First-principles data

Compound  Symmetry  System  Method  Result
rhombohedral silver bismuth oxide (AgBiO2)  R-3m  +0.5% biaxial strain in the (0001) plane  PET-MAD-S 1.6+D3(BJ) (machine-learned potential)  E(ε) − E(0) 0.338 meV/atom; ⟨σ∥⟩ (tension positive) 0.591 GPa
Pb5Ge2Si5  P3m1  -  PBE  N(E) within ~0.4 eV of EF 0.376 states/eV per atom